First-principles data

With r²SCAN, we obtain for intermetallic Ti7Co3 (P6_3mc) a plasma energy of 1.66 eV, a √⟨v_F²⟩ of 1.27 ×10⁵ m/s, a ρλ of 24.0 ×10⁻¹⁶ Ω m², a min. plasma freq. of 1.52 eV, a maximum Drude plasma frequency of 1.72 eV and a ρ_0λ along the best axis of 23.1 ×10⁻¹⁶ Ω m².
With r²SCAN, we obtain for intermetallic TaRu5 (P-62m) a plasma energy of 4.93 eV, a √⟨v_F²⟩ of 3.52 ×10⁵ m/s, a ρλ of 7.66 ×10⁻¹⁶ Ω m², a min. plasma freq. of 4.81 eV, a maximum Drude plasma frequency of 5.16 eV and a ρ_0λ along the best axis of 7.06 ×10⁻¹⁶ Ω m².
With r2SCAN+rVV10, we obtain for the tantalum tungsten sulfide TaWS4 (Amm2) a plasma energy of 2.16 eV, a √⟨v_F²⟩ of 3.20 ×10⁵ m/s, a ρλ of 34.1 ×10⁻¹⁶ Ω m², a min. plasma freq. of 0.47 eV, a maximum Drude plasma frequency of 2.98 eV and a ρ_0λ along the best axis of 17.6 ×10⁻¹⁶ Ω m².
With r²SCAN, we obtain for NbCo3B2 (P6/mmm) a plasma energy of 4.91 eV, a √⟨v_F²⟩ of 4.59 ×10⁵ m/s, a ρλ of 9.83 ×10⁻¹⁶ Ω m², a min. plasma freq. of 3.07 eV, a maximum Drude plasma frequency of 7.31 eV and a ρ_0λ along the best axis of 4.64 ×10⁻¹⁶ Ω m².
Calculations on the yttrium platinum boride Y2Pt8B (Amm2) with r²SCAN yield a plasma energy of 3.78 eV, a √⟨v_F²⟩ of 4.79 ×10⁵ m/s, a ρλ of 17.6 ×10⁻¹⁶ Ω m², a min. plasma freq. of 2.77 eV, a maximum Drude plasma frequency of 4.88 eV and a ρ_0λ along the best axis of 11.1 ×10⁻¹⁶ Ω m².
Calculations on the zirconium indium carbide Zr4InC2 (R-3m) with r²SCAN yield a plasma energy of 3.59 eV, a √⟨v_F²⟩ of 5.47 ×10⁵ m/s, a ρλ of 21.3 ×10⁻¹⁶ Ω m², a min. plasma freq. of 1.89 eV, a maximum Drude plasma frequency of 4.19 eV and a ρ_0λ along the best axis of 15.8 ×10⁻¹⁶ Ω m².
With r²SCAN, we obtain for Ni3Pd2Ga8 (Cmmm) a plasma energy of 5.77 eV, a √⟨v_F²⟩ of 7.17 ×10⁵ m/s, a ρλ of 11.6 ×10⁻¹⁶ Ω m², a min. plasma freq. of 5.33 eV, a maximum Drude plasma frequency of 6.08 eV and a ρ_0λ along the best axis of 10.0 ×10⁻¹⁶ Ω m².
Calculations on SrBi(BO3)2 (C2/c) with r²SCAN yield a plasma energy of 2.08 eV, a √⟨v_F²⟩ of 2.71 ×10⁵ m/s, a ρλ of 32.9 ×10⁻¹⁶ Ω m², a min. plasma freq. of 0.29 eV, a maximum Drude plasma frequency of 2.70 eV and a ρ_0λ along the best axis of 20.3 ×10⁻¹⁶ Ω m².
With r²SCAN, we obtain for intermetallic Na8AuHg2 (C2/m) a plasma energy of 4.16 eV, a √⟨v_F²⟩ of 7.17 ×10⁵ m/s, a ρλ of 21.2 ×10⁻¹⁶ Ω m², a min. plasma freq. of 3.93 eV, a maximum Drude plasma frequency of 4.38 eV and a ρ_0λ along the best axis of 19.1 ×10⁻¹⁶ Ω m².
With r²SCAN, we obtain for Ca2InGa (P4/mmm) a plasma energy of 6.56 eV, a √⟨v_F²⟩ of 10.2 ×10⁵ m/s, a ρλ of 11.8 ×10⁻¹⁶ Ω m², a min. plasma freq. of 6.44 eV, a maximum Drude plasma frequency of 6.61 eV and a ρ_0λ along the best axis of 11.8 ×10⁻¹⁶ Ω m².
Calculations on Mn2Fe (Cm) with r²SCAN yield a plasma energy of 2.53 eV, a √⟨v_F²⟩ of 2.45 ×10⁵ m/s, a ρλ of 20.4 ×10⁻¹⁶ Ω m², a min. plasma freq. of 1.44 eV, a maximum Drude plasma frequency of 3.62 eV and a ρ_0λ along the best axis of 10.4 ×10⁻¹⁶ Ω m².
Calculations on intermetallic UPtGa5 (P4/mmm) with r²SCAN yield a plasma energy of 3.30 eV, a √⟨v_F²⟩ of 4.28 ×10⁵ m/s, a ρλ of 23.8 ×10⁻¹⁶ Ω m², a min. plasma freq. of 1.82 eV, a maximum Drude plasma frequency of 3.83 eV and a ρ_0λ along the best axis of 19.4 ×10⁻¹⁶ Ω m².
With r²SCAN, we obtain for intermetallic Sc2RhIrIn4 (Amm2) a plasma energy of 4.09 eV, a √⟨v_F²⟩ of 5.13 ×10⁵ m/s, a ρλ of 16.0 ×10⁻¹⁶ Ω m², a min. plasma freq. of 3.98 eV, a maximum Drude plasma frequency of 4.23 eV and a ρ_0λ along the best axis of 14.8 ×10⁻¹⁶ Ω m².
Calculations on intermetallic BaPt5Sn3 (Cmcm) with r²SCAN yield a plasma energy of 3.08 eV, a √⟨v_F²⟩ of 4.61 ×10⁵ m/s, a ρλ of 25.6 ×10⁻¹⁶ Ω m², a min. plasma freq. of 2.48 eV, a maximum Drude plasma frequency of 3.61 eV and a ρ_0λ along the best axis of 19.8 ×10⁻¹⁶ Ω m².
Calculations on YAu3 (P63/mmc) with r²SCAN yield a plasma energy of 5.46 eV, a √⟨v_F²⟩ of 8.10 ×10⁵ m/s, a ρλ of 14.0 ×10⁻¹⁶ Ω m², a min. plasma freq. of 5.03 eV, a maximum Drude plasma frequency of 5.66 eV and a ρ_0λ along the best axis of 13.1 ×10⁻¹⁶ Ω m².
Calculations on intermetallic Zr3CoCu2 (Cmmm) with r²SCAN yield a plasma energy of 4.19 eV, a √⟨v_F²⟩ of 4.60 ×10⁵ m/s, a ρλ of 13.7 ×10⁻¹⁶ Ω m², a min. plasma freq. of 3.94 eV, a maximum Drude plasma frequency of 4.43 eV and a ρ_0λ along the best axis of 12.0 ×10⁻¹⁶ Ω m².